[DFT-PBEsol] tetragonal Hf1 Ir1 Rh2 in P4/mmm: bulk modulus = 266 GPa
[DFT-PBEsol] orthorhombic Mg1 S1 Te3 Zn3 in Pmm2: bulk modulus = 50 GPa
[PET-OMat-S (machine-learned potential)] Nb4RuAlC2 in P-6m2: bulk modulus = 195 GPa
[DFT-PBEsol] Au2HgGeTe4 in I-42m: bulk modulus = 53 GPa
[DFT-PBEsol] orthorhombic As1 Ca1 Cd1 P1 Sr1 in Cmc2_1: bulk modulus = 50 GPa
[DFT-PBEsol] rhombohedral Ta2 Ti1 W4 in R-3m: bulk modulus = 254 GPa
[DFT-PBEsol] trigonal Hg1 S4 Se4 Zn7 in P3m1: bulk modulus = 68 GPa
[DFT-PBEsol] orthorhombic Al5 In1 Sb6 in C222: bulk modulus = 52 GPa
[PET-OMat-S (machine-learned potential)] monoclinic As2 Ga1 In3 P1 Sb1 in Pm: bulk modulus = 47 GPa
[PET-OMat-S (machine-learned potential)] trigonal Al10 Nb1 W1 in P312: bulk modulus = 110 GPa
[DFT (LDA)] monoclinic Ca1 Cd1 F2 H2 O2 in Pm: bulk modulus = 96 GPa
[DFT-PBEsol] tetragonal Hg1 Mg5 O6 in P4/mmm: bulk modulus = 142 GPa
[DFT-PBEsol] hexagonal Al1 Bi1 Cu1 in P6_3mc: bulk modulus = 67 GPa
[MACE-MPA-0 (machine-learned potential)] cubic Au1 Ca1 La1 Zn1 in F-43m: bulk modulus = 48 GPa
[DFT-PBEsol] monoclinic Ac1 La1 Na2 Se4 in P2/m: bulk modulus = 34 GPa
[PET-OMat-S (machine-learned potential)] monoclinic Ag2 Cs1 Rb3 Te4 Tl2 in Pm: bulk modulus = 15 GPa
[PET-MAD-S 1.6 (machine-learned potential)] trigonal Ir1 Na1 S2 in P-3m1: bulk modulus = 76 GPa
[DFT-PBEsol] trigonal Ba1 Bi1 O6 Sb1 in P312: bulk modulus = 83 GPa
[DFT (LDA)] ScPdP in F-43m: bulk modulus = 141 GPa
[DFT (r2SCAN)] cubic Hf3 Ru4 Si1 in Im-3m: bulk modulus = 226 GPa
[DFT-PBEsol] tetragonal Ca1 Mo1 O8 Sr1 W1 in I-4: bulk modulus = 76 GPa
[DFT-PBEsol] orthorhombic Hg1 Se1 Te2 Zn2 in Imm2: bulk modulus = 51 GPa
[SevenNet-0 (machine-learned potential)] cubic Ir1 Mn3 in Pm-3n (remark: not the ground state): bulk modulus = 64 GPa
[hybrid DFT (HSE06)] monoclinic Cr1 Ta5 in C2/m: bulk modulus = 205 GPa
[PET-OMat-S (machine-learned potential)] Ca4BiTe2I in I4/mmm: bulk modulus = 29 GPa
[DFT-PBEsol] tetragonal Ga2 La1 Sc1 in P4/mmm: bulk modulus = 71 GPa
[SevenNet-l3i5 (machine-learned potential)] CoZnSn2O6 in R3: bulk modulus = 137 GPa
[DFT-PBEsol] orthorhombic Ba1 Cd1 P2 Sr1 in Cmc2_1: bulk modulus = 46 GPa
[PET-OMat-S (machine-learned potential)] monoclinic Ge1 Si1 W1 in C2/c: bulk modulus = 185 GPa
[vdW-DF3-opt2] trigonal In1 S3 Si1 in P-31m: bulk modulus = 36 GPa
[DFT (r2SCAN)] V4RhAu3 in I4/mmm: bulk modulus = 214 GPa
[HSEsol] tetragonal Ba1 Ca4 Cd1 in P4/mmm: bulk modulus = 18 GPa